HISS gives interstitial H near the SiO2/Si0.75Ge0.25(001) interface, with Si0.75Ge0.25 strained to match Si (1.0 Å from interface 2 in a-SiO2, bonded to 1 O for q = +1 and to 1 Si for q = -1) (remark: one site in one model; a metastable level in HSE06; its rebonding leaves an atom further out short of a bond; the same calculation in HSE06 missed its lab check) a defect transition level (+1/0) above EV of Si0.75Ge0.25 of 0.78 eV and a defect transition level (0/-1) above EV of Si0.75Ge0.25 of 0.95 eV.